{"formula": "Ir2ZnB2", "sg": "I4/mmm", "case": "(101) surface, 8.6 Å film", "xc": "GGA-PBEsol", "work function [eV]": 4.7}
{"formula": "Ru2Ir5Co5", "sg": "P3m1, No. 156", "case": "substitutional platinum impurity at the ruthenium site (next to 6 Co and 6 Ru), 25% Pt doping", "xc": "r²SCAN", "DOS within ~0.4 eV of EF [states/eV per atom]": 0.931, "spin polarization near EF [%]": -9.44, "total magnetic moment per cell [μ_B]": 21.34, "max. atomic spin moment ms [μ_B]": 2.151}
{"formula": "wurtzite AlN", "sg": "P63mc", "case": "(10-10) surface, 10.8 Å film", "experiment": "AlN (P63mc): electron affinity 1.9 eV", "xc": "r²SCAN", "electron affinity [eV]": 2.7}
{"formula": "W5Mo", "sg": "Cmmm, No. 65", "case": "(010) face, slab thickness = 9.0 Å", "xc": "DFT-LDA", "remark": "doubtful: it includes the strain energy of another functional's geometry", "surface energy γ [J/m²]": 3.6}